DFT results

TiNb2Al8 in C2/m | LDA | theoretical energy band gap 0.00 eV
trigonal MgZn₅O₆ in P3m1, V_Zn⁰ (site 5 of 5), calculated in a cell of 36 atoms | PBEsol | mean radial displacement of the defect's first coordination shell (positive outward) 0.238 Å | greatest distance moved by any host atom 0.241 Å